DFT results

SiH$_2$F(ads) → SiH$_2$(ads) + F(ads) on Si-terminated PtSi(011) (axes b < a < c) by RPBE//rev-vdW-DF2 (remark: not checked against measurements) => reaction energy (each species adsorbed separately) -0.19 eV
reaction N$_2$H$_4$* + O* → NH$_2$NH* + OH* on the Mo(111) surface by RPBE//rev-vdW-DF2 (remark: not checked against measurements) => reaction energy (each species adsorbed separately) -0.66 eV